DFT results

low-density amorphous structure of InGaZnO4 at 5.24 grams per cubic centimetre, O atom (bonded to 1 In, 1 Ga and 1 Zn; 2.77 Å from the defect) at an O vacancy holding one H (charge +1; as H on metal; the missing O was bonded to 2 Ga and 2 Zn; nearest metals Ga at 1.8 Å, Ga at 1.9 Å, Zn at 2.6 Å, Zn at 3.3 Å and Zn at 3.6 Å) by r2SCAN (remark: such values missed their lab check; a learned potential made the glass) → quadrupole coupling C_Q of ¹⁷O 4.68 MHz, field-gradient asymmetry η 0.79